First-principles data

At the HISS level, a (110)-oriented Nb$_2$Hf$_2$CN$_3$ surface [P2/m, No. 10] (8.0 Å film) shows a work function of 3.8 eV. According to r²SCAN, a (11$\bar{2}$0)-oriented ordered LaTe$_{0.75}$S$_{0.25}$ surface [R$\bar{3}$m, No. 166] (4.4 Å film) has a work function of 2.7 eV. At the optB86b-vdW level, the (11-20) surface of Ag6InAl [R-3] (11.5 Å film) shows a work function of 4.3 eV. At the optB88-vdW level, a (110)-oriented InPtY$_2$ surface [P4/mmm, No. 123] (5.0 Å film) shows a work function of 2.8 eV. According to r²SCAN, a film, in (010) orientation, of Pd$_4$InSb$_3$ (about 11 Å thick (on the ordered crystal's own axes), with Bi for the outermost Sb) has a work function of 4.7 eV. According to PBEsol, a (110)-oriented Al$_2$Pt$_3$La surface [Cmcm, No. 63] (19.0 Å film) has a work function of 3.8 eV. According to PBEsol, a (10$\bar{1}$0)-oriented layered MoLiO$_2$ surface [R$\bar{3}$m, No. 166] (8.0 Å film) has a work function of 3.9 eV. According to LDA, a (100)-oriented Rh$_2$YB$_2$C surface [I4/mmm, No. 139] (9.4 Å film) has a work function of 4.6 eV. According to r2SCAN+rVV10, the (110) surface of Ti3Ni5 [P4/mmm] (4.3 Å film) has a work function of 4.3 eV. According to HSE06, a (010)-oriented AuMgSr surface [Pnma, No. 62] (6.7 Å film) has a work function of 3.1 eV. At the HSE06 level, a (10$\bar{1}$1)-oriented AlB2-type TaB$_2$ surface [P6/mmm, No. 191] (16.6 Å film) shows a work function of 4.4 eV. In experiments on TaB2 (P6/mmm), the work function is 4.09 eV (298 K). At the HSE06 level, a (10$\bar{1}$0)-oriented PdCo$_2$ surface [P$\bar{6}$2m, No. 189] (3.9 Å film) shows a work function of 4.6 eV. According to vdW-DF-cx, a (100)-oriented CoHfSi$_3$ surface [Cmmm, No. 65] (5.7 Å film) has a work function of 4.6 eV. At the HSE06 level, a film, in (100) orientation, of NiYSiN (about 7 Å thick (on the ordered crystal's own axes), with Fe for the outermost Ni) (remark: doubtful) shows a work function of 3.7 eV. At the optPBE-vdW level, a (110)-oriented V$_5$Sb$_4$ surface [I4/m, No. 87] (6.9 Å film) shows a work function of 4.5 eV. At the LDA level, a film, in (111) orientation, of Hf$_3$Si (about 7 Å thick, with Nb for the outermost Hf) shows a work function of 4.8 eV. At the PBEsol level, a (11$\bar{2}$0)-oriented Ni$_3$Co$_4$Fe surface [R3m, No. 160] (3.7 Å film) shows a work function of 4.6 eV. According to HSE06, a (100)-oriented W$_8$Ta$_2$Ti surface [C2/m, No. 12] (15.6 Å film) has a work function of 4.0 eV. According to BEEF-vdW, the (010) surface of VMoAs4 [Cm] (4.9 Å film) has a work function of 4.7 eV. At the LDA level, a (010)-oriented Zr$_2$S$_3$ surface [C2/m, No. 12] (21.4 Å film) shows a work function of 4.4 eV. At the HSE06 level, a (11$\bar{2}$0)-oriented MoW$_3$Ta$_3$ surface [R3m, No. 160] (4.5 Å film) shows a work function of 4.7 eV. At the WC level, the As$_\text{S}$ defect (site 1 of 5) in a sheet of Mo$_2$TiS$_5$Se (1 in 15) (remark: doubtful) shows a work function of 6.0 eV. At the r²SCAN level, the (111) surface of L12 Pt3In [Pm-3m] (6.9 Å film) shows a work function of 5.0 eV. At the PBEsol level, a film, in (10$\bar{1}$0) orientation, of FeMn$_3$Hf$_2$ (about 12 Å thick (on the ordered crystal's own axes)) shows a work function of 3.9 eV.